1. MoWIrPt5 in Cm, periodic 2/2 multilayer: r²SCAN mean distance from Mo to its 12 nearest neighbours 2.771 Å, mean distance from W to its 12 nearest neighbours 2.766 Å